Simulation summary

crystal & method & remark & conduction-band offset (second layer minus the first layer) [eV] \\
\hline
Al₀.₈₁₂₅Ga₀.₁₈₇₅As₀.₈₇₅Sb₀.₁₂₅/Cd₀.₃₁₂₅Mg₀.₆₈₇₅S₀.₉₃₇₅Se₀.₀₆₂₅ interface, strained to Ge (110) & HSE06+SOC & this method failed a lab check: barrier for electrons & -0.289 \\